Simulation summary

At the r2SCAN-D4//rev-vdW-DF2 level, solid Zn(C8H17N2)2 (C8H17N2 has SMILES C=C([N-]N(C)C)C(C)(C)C) (P-1 molecular crystal with 2 formula units in the primitive unit cell) (remark: the same calculation in rev-vdW-DF2 missed its lab check on differences between like compounds) shows a magnitude of the static lattice energy (vibrations neglected) of 108.6 kJ/mol, an enthalpy of sublimation at 298 K, estimated as the static sublimation energy minus 2RT of 103.6 kJ/mol and a dispersion component (D4) of the static energy of sublimation of 73.7 kJ/mol. At the rev-vdW-DF2 level, solid Ga2(tmeda)(Me)6 (P21/c molecular crystal with 2 formula units in the primitive unit cell) (remark: this method missed its lab check on differences between like compounds; this functional's sublimation energies depend on the pseudopotentials) shows a magnitude of the static lattice energy (vibrations neglected) of 122.7 kJ/mol, a heat of sublimation at 298 K of 116.3 kJ/mol, a negative of the intermolecular lattice energy of 135.3 kJ/mol and a negative of the monomer deformation energy in the crystal (−E_def) of -12.6 kJ/mol. According to r2SCAN+rVV10//rev-vdW-DF2, the sublimation Ga2I6(s) → Ga2I6(g) (molecular crystal, space group P21/c, 2 formula units per primitive cell) (remark: the same calculation in rev-vdW-DF2 missed its lab check on differences between like compounds) has a magnitude of the static lattice energy (vibrations neglected) of 118.1 kJ/mol and a heat of sublimation at 298 K of 113.1 kJ/mol. At the PBE0-D4//rev-vdW-DF2 level, solid Mo(C5H15N2Si)(NtBu)2Br (C5H15N2Si has SMILES CN(C)[N-][Si](C)(C)C) (molecular crystal, P21/c, Z = 4 per primitive cell, hypothetical packing taken from the W analogue, ordered model of a disordered structure) (remark: the same calculation in rev-vdW-DF2 missed its lab check on differences between like compounds) shows a magnitude of the static lattice energy (vibrations neglected) of 102.1 kJ/mol, an enthalpy of sublimation at 298 K, estimated as the static sublimation energy minus 2RT of 97.2 kJ/mol and a dispersion component (D4) of the static energy of sublimation of 108.8 kJ/mol. At the r2SCAN+rVV10//rev-vdW-DF2 level, the sublimation 1/3 Ga3(NMe2)3H6(s) → GaC2H8N(g) (P21/c molecular crystal with 4 formula units in the primitive unit cell) (remark: the same calculation in rev-vdW-DF2 missed its lab check on differences between like compounds) shows a magnitude of the static lattice energy (vibrations neglected) of 139.6 kJ/mol and a heat of sublimation at 298 K of 133.1 kJ/mol. According to r2SCAN+rVV10//rev-vdW-DF2, the sublimation 1/2 Rh2(cod)2Cl2(s) → RhC8ClH12(g) (P21/c molecular crystal with 4 formula units in the primitive unit cell) (remark: the same calculation in rev-vdW-DF2 missed its lab check on differences between like compounds) has a magnitude of the static lattice energy (vibrations neglected) of 193.9 kJ/mol and an enthalpy of sublimation at 298 K, estimated as the static sublimation energy minus 2RT of 188.9 kJ/mol. According to r2SCAN-D4//rev-vdW-DF2, solid In(C10H18NO2)2Cl (C10H18NO2 has SMILES CCOCCCN=C(C)C=C(C)[O-]) (molecular crystal, space group P21/c, 4 formula units per primitive cell, hypothetical packing copied from the Ga analogue) (remark: the same calculation in rev-vdW-DF2 missed its lab check on differences between like compounds) has a magnitude of the static lattice energy (vibrations neglected) of 164.7 kJ/mol, an enthalpy of sublimation at 298 K, estimated as the static sublimation energy minus 2RT of 159.7 kJ/mol and a dispersion component (D4) of the static energy of sublimation of 104.4 kJ/mol. According to PBE0-D4//rev-vdW-DF2, solid Ga2(C10H22N2O2)(Me)4 (C10H22N2O2 has SMILES CC(C)(C)N([O-])CCN([O-])C(C)(C)C) (C2/c molecular crystal with 2 formula units in the primitive unit cell) (remark: the same calculation in rev-vdW-DF2 missed its lab check on differences between like compounds) has a magnitude of the static lattice energy (vibrations neglected) of 104.4 kJ/mol, an enthalpy of sublimation at 298 K, estimated as the static sublimation energy minus 2RT of 99.5 kJ/mol and a dispersion component (D4) of the static energy of sublimation of 113.0 kJ/mol.